r²SCAN run on Y₃Ir₂Al₉ (space group Immm, No. 71) finished: absorption cross section per unit volume of a small sphere in water from 400 to 700 nm = 14 μm²/μm³, absorption cross section per unit volume of a small sphere in water from 700 to 1350 nm = 3.6 μm²/μm³
r²SCAN run on Tm2Ge2O7 (space group P41212) finished: Bader partial charge averaged over Tm sites = 2.26 e, Bader partial charge averaged over Ge sites = 2.48 e, Bader partial charge averaged over O sites = -1.36 e
r²SCAN run on Ti₃WCu₂ (space group P4/mmm, No. 123) (remark: metallic, and in good metals electrons carry most of the heat) finished: Pugh's ductility index (B/G) = 2.90, compressional wave velocity = 5.08 km s⁻¹, S-wave velocity V_S = 2.47 km s⁻¹, average sound velocity = 2.77 km s⁻¹, T_Debye = 335 K, minimum lattice thermal conductivity κ_min = 0.92 W/mK
r²SCAN run on ScGa (space group I4₁/amd, No. 141) finished: unscreened Drude plasma frequency ħω_p = 3.03 eV, lowest bare plasma energy over all polarisations = 2.23 eV, first (lowest) plasmon energy = 14.18 eV, plasmonic FOM (−Re ε/Im ε) at 633 nm = 0.36, solar-weighted absorptance of an optically thick sample = 47 %, luminous transmittance T_lum for a 10 nm thin film = 40 %